[HSE12s] Mo2Ru3Ni [P3m1]: calculated E_gap = 0.00 eV
[optB86b-vdW] Al1 As2 Ga5 Sb4 [Pmm2], Sn_{Sb} (site 4 of 4), 1 of 8 replaced: calculated HOMO-LUMO gap = 0.000 eV
[vdW-DF2] Ta2NbAsP2 [Amm2] (remark: doubtful: it includes the strain energy of another functional's geometry): E_form = -0.54 eV/atom
[r²SCAN+D3(BJ)-ATM] C5 Mo1 Si2 Ti2 [R3m], Ga_{Si} (site 2 of 2), 1 of 8 replaced: near-Fermi-level density of states (DOS, window half-width ≈ 0.4 eV) = 0.307 states/eV per atom